{"formula": "PdCoSi2", "sg": "P21/m", "case": "+2.25% uniaxial strain along [100], other dimensions held", "xc": "PBE", "computed energy gap [eV]": 0.00}
{"formula": "Mg2Cd2Se3Te", "sg": "P3m1", "case": "+3.6% biaxial strain in the (0001) plane", "xc": "LDA", "V/N [Å³ per atom]": 29.4}
{"formula": "SrCaNCl", "sg": "R3m", "xc": "PET-OMAD-S (machine-learned potential)", "remark": "without LO-TO splitting", "highest phonon wavenumber at q = 0 (without LO–TO splitting) [cm-1]": 412}
{"formula": "Pt5CoSi2Ge", "sg": "Pm, No. 6", "case": "(001)-plane biaxial strain: +2%", "xc": "PBEsol", "magnetization M [Bohr magnetons per atom]": 0.05}